Simulation summary

Compound	System	Theory	Remark	Result
gaseous HfH(iPr)3⁻	doublet, anion of: hydridotriisopropylhafnium	ωB97X-D3(BJ)	the ion is at best metastable	Hirshfeld charge on Hf 0.40 e; partial charge (Hirshfeld) of the lone H on central Hf -0.27 e; least positive Hirshfeld charge on one isopropyl ligand -0.39 e; most positive Hirshfeld charge on one isopropyl ligand -0.37 e; Hirshfeld atomic spin population of hafnium 0.79; Hirshfeld spin population of the monatomic H ligand on the central Hf 0.03
gaseous HfMe2⁻	doublet, anion of: dimethylhafnium	ωB97X-D3(BJ)	-	Hirshfeld charge on Hf -0.18 e; net charge on each methyl ligand from Hirshfeld population analysis -0.41 e; Hirshfeld atomic spin population of hafnium 0.97; Hirshfeld fragment spin population per methyl ligand 0.02
gaseous HfF4(PH3)	name: tetrafluoro(phosphine)hafnium	ωB97X-D3(BJ)	-	Hirshfeld charge on Hf 0.87 e; Hirshfeld charge q(F) per atom -0.28 e; sum of Hirshfeld atomic charges over the phosphine ligand 0.26 e
gaseous Hf(OMe)2⁻	doublet, anion of: dimethoxohafnium	ωB97X-D3(BJ)	-	Hirshfeld charge on Hf -0.20 e; Hirshfeld fragment charge of each methoxido ligand -0.40 e; Hirshfeld atomic spin population of hafnium 1.00; Hirshfeld spin on each OCH3 ligand 0
gaseous Hf(SiH3)4⁻	doublet, anion of: tetrakis(silyl)hafnium	ωB97X-D3(BJ)	-	Hirshfeld charge on Hf 0.30 e; Hirshfeld charge on each silyl ligand -0.33 e; Hirshfeld atomic spin population of hafnium 0.73; Hirshfeld spin population on each silyl ligand 0.07
gaseous HfCpBr⁺	doublet, cation of: bromo(cyclopentadienyl)hafnium	ωB97X-D3(BJ)	-	Hirshfeld charge on Hf 0.85 e; charge on the Cp moiety from Hirshfeld population analysis 0.21 e; Hirshfeld charge on Br -0.06 e; Hirshfeld atomic spin population of hafnium 0.86; Hirshfeld ρ_spin(Cp) 0.13; Hirshfeld atomic spin population of bromine 0.01
gaseous Hf(NEtMe)	name: (ethylmethylamido)hafnium	ωB97X-D3(BJ)	-	Hirshfeld charge on Hf 0.12 e; NMeEt ligand charge (Hirshfeld) -0.12 e; Hirshfeld atomic spin population of hafnium 0.98; Hirshfeld spin population on the NEtMe ligand 0.02
gaseous Hf(NHMe)(OMe)3	name: trimethoxo(methylamido)hafnium	ωB97X-D3(BJ)	-	Hirshfeld charge on Hf 0.84 e; Hirshfeld charge on the methylamido ligand -0.18 e; Hirshfeld fragment charge of each methoxido ligand -0.21 e
gaseous HfH(vinyl)3⁺	doublet, rearranged, cation of: hydridotrivinylhafnium	ωB97X-D3(BJ)	-	Hirshfeld charge on Hf 0.79 e; Hirshfeld atomic spin population of hafnium 0.44
gaseous HfCl3(OEt)	name: trichloro(ethoxo)hafnium	ωB97X-D3(BJ)	-	Hirshfeld charge on Hf 0.72 e; Hirshfeld charge q(Cl) per atom -0.20 e; net Hirshfeld charge on the ethoxide ligand -0.12 e
gaseous HfMe2⁺	doublet, cation of: dimethylhafnium	ωB97X-D3(BJ)	-	Hirshfeld charge on Hf 1.07 e; net charge on each methyl ligand from Hirshfeld population analysis -0.04 e; Hirshfeld atomic spin population of hafnium 0.94; Hirshfeld fragment spin population per methyl ligand 0.03
gaseous HfHCl⁻	doublet, anion of: chlorohydridohafnium	ωB97X-D3(BJ)	-	Hirshfeld charge on Hf -0.31 e; Hirshfeld charge on H -0.29 e; Hirshfeld charge on Cl -0.40 e; Hirshfeld atomic spin population of hafnium 0.99; Hirshfeld atomic spin population of hydrogen 0.00; Hirshfeld atomic spin population of chlorine 0.01